First-principles data

* MgScPd5Pt [I212121]: DFT (LDA) (remark: doubtful: it includes the strain energy of another functional's geometry) energy relative to the composition-weighted average of MgScPd6 and MgScPt6 in their P4/mmm forms -1.858 meV/atom
* Mg2Sc2Pd5Pt7 [I-42m]: WC (remark: doubtful: it includes the strain energy of another functional's geometry) energy relative to the composition-weighted average of MgScPd6 and MgScPt6 in their P4/mmm forms -5.377 meV/atom